[PET-OMAD-S (machine-learned potential)] Sc3N2 (space group P-3m1, no. 164): bulk modulus = 125 GPa
[HSE] AgNiTi4 (space group P4/mmm, no. 123), fixed Ti4NiCu cell: lowest optical phonon at the zone centre (negative if imaginary) = 111.2 cm⁻¹
[HSE] Pt2YMg2 (space group I4/mmm, no. 139): formation energy = -0.97 eV per atom
[r²SCAN] BiLaO2Se (space group I4mm, no. 107): mean electronic relative permittivity = 7.625, long-wavelength refractive index (mean over directions) = 2.761